DFT results

## monoclinic CoPTe [P2₁/c, no. 14], (100) slab, film thickness 11.5 Å
DFT-r2SCAN results
electron affinity (EA): 4.79 eV

## monoclinic LaSe₂ [P2₁/c, no. 14], (001) slab, film thickness 12.6 Å
DFT-PBEsol results
electron affinity (EA): 3.69 eV

## CsHSe [P21/m], (100) surface, 9.5 Å film
mBEEF results
electron affinity (EA): 1.30 eV

## P2WO8 [P-3m1], sheet, 1 layer
TASK results
electron affinity (EA): 8.03 eV

## Cs5AgBr4 [I4/mmm], (110) surface, 3.6 Å film
PBEsol+D3 results
electron affinity (EA): 0.83 eV

## CdSe, slab cut parallel to the (10-10) plane, around 11 Å in thickness
MS2 results
electron affinity (EA): 4.37 eV

## hexagonal BaNiO₃ [P6₃mc, no. 186], (11-20) slab, film thickness 8.4 Å
HSE12 results
electron affinity (EA): 3.90 eV

## tetragonal BaAl₂Te₄ [P4/nbm, no. 125], (101) slab, film thickness 7.8 Å
N12 results
electron affinity (EA): 2.98 eV

## monoclinic InGaAl₂P₂Sb₂ [Cm, no. 8], (010) slab, film thickness 8.3 Å
DFT-r2SCAN results
electron affinity (EA): 3.71 eV

## monoclinic SnTiO₃ [P2₁/m, no. 11], (010) slab, film thickness 7.5 Å
r²SCAN+rVV10 results
electron affinity (EA): 3.27 eV

## cubic K₂GeF₆, (110) slab, film thickness 11.6 Å
r²SCAN+D3(BJ) results
electron affinity (EA): 1.80 eV

## monoclinic La₂AuP₂O [C2/m, no. 12], (110) slab, film thickness 4.0 Å
MS1 results
electron affinity (EA): 2.55 eV